Calculated properties

| compound | case | method | remark | result |
|---|---|---|---|---|
| bare W(110) | reaction C3H4F3S* → C3H4F3* + S* at a full inhibitor layer of CF3C2H4SH (bound by CF3C2H4SH → C3H4SF3* + ½ H2; 6.1 per nm²), 1.48 nm² cell | transition-state theory on rev-vdW-DF2//r2SCAN+rVV10 | r2SCAN+rVV10 missed its lab check on layers' densities and losses; the loss may only thin the layer; the product can fall back, so it assumes a further step that takes 1 s; the products may lie far above their lowest places; the top and products are at different molecules of the layer; with estimated vibrations | log10 of the net rate per site in s⁻¹ at 150 °C, for this reaction in the absence of competing ones 5.5; log10 of the net rate per site in s⁻¹ at 250 °C, for this reaction in the absence of competing ones 4.4; log10 of the net rate per site in s⁻¹ at 350 °C, for this reaction in the absence of competing ones 3.6; log10 of the net rate per site in s⁻¹ at 450 °C, for this reaction in the absence of competing ones 3.0 |
| hydroxylated m-ZrO2(-111) with 4.5 × 10¹⁴ bridging OH/cm² | reaction MoCl5 → MoCl4* + Cl* at a full inhibitor layer of butanal (bound by butanal + H* → C4H9O*; 3.0 per nm²), less one molecule per cell,, 1.33 nm² cell, gas at 10 Pa | transition-state theory on HSE06-D3(BJ)//r2SCAN+rVV10 | not checked against measurements; an unconfirmed saddle; in the adsorbed product the ligand only bridges to the surface; other bonds change too; the true top may be higher; with estimated vibrations | log10 of the net rate per site in s⁻¹ at 250 °C, for this reaction in the absence of competing ones 4.1; log10 of the net rate per site in s⁻¹ at 400 °C, for this reaction in the absence of competing ones 4.1; log10 of the net rate per site in s⁻¹ at 550 °C, for this reaction in the absence of competing ones 4.0 |
| amorphous SiO2 with 4.1 OH per nm² | MoCl5 adsorbed on a full inhibitor layer of octylphosphonic acid (bound by OctPO3H2 + OH* → PC8H18O3* + H2O; 4.1 per nm²), 1.45 nm² cell | transition-state theory on HSE06-D3(BJ)//r2SCAN+rVV10 | not checked against measurements; one patch of a glass that a learned potential made; the slab has a lower form; with estimated vibrations | log10 of the first-order rate constant for molecular desorption in s⁻¹ at 250 °C 11.7; log10 of the first-order rate constant for molecular desorption in s⁻¹ at 400 °C 12.8 |
| bare CoSi2(111), ending in a Si-Co-Si trilayer | reaction [C6H6N]* + Ru(tmm)(CO)3 → [C6H6N]Ru(tmm)(CO)2* + CO (Ru(tmm)(CO)3 = tricarbonyl(trimethylenemethane)ruthenium) at a full inhibitor layer of aniline (bound by aniline → C6H6N* + H*; 3.6 per nm²), less one molecule per cell,, 1.10 nm² cell, gas at 10 Pa | transition-state theory on optB88-vdW//r2SCAN+rVV10 | not checked against measurements; a lower path may exist; from a constrained structure, not a true saddle; with estimated vibrations | log10 of the net rate per site in s⁻¹ at 150 °C, for this reaction in the absence of competing ones -19.8; log10 of the net rate per site in s⁻¹ at 250 °C, for this reaction in the absence of competing ones -16.6; log10 of the net rate per site in s⁻¹ at 350 °C, for this reaction in the absence of competing ones -14.4 |